With rev-vdW-DF2, we obtain for Nb_Mo× (site 1 of 6) in Al₄Mo₁₁Nb [Amm2, No. 38] (cell size N_atoms = 32) an average DOS within approximately ±0.4 eV of the Fermi level of 0.427 states/eV per atom.
Calculations on a film with its surfaces parallel to the (100) planes of Pt₇Rh₃ (slab thickness ca. 14 Å, Miller indices {110} in the underlying cubic lattice, Ru substitution at the outermost Pt positions) with DFT (PBEsol) yield a net spin moment of 0.1 μ_B/atom.
With MACE-MPA-0+D3(BJ) (machine-learned potential), we obtain for ZrTeSe4 [C2/m] a formation energy of -0.7 eV per atom.
With TM, we obtain for Fᵢ× in ordered Sn₀.₁₂₅Si₀.₈₇₅ [P2₁/m, No. 11] (cell size N_atoms = 32) an average DOS within approximately ±0.4 eV of the Fermi level of 0.080 states/eV per atom.